Computed values

We ran MACE-MPA-0 (machine-learned potential) on the (101) surface of α-cristobalite GeO2 [P41212] (8.2 Å film) and found that its surface formation energy is 0.61 J/m².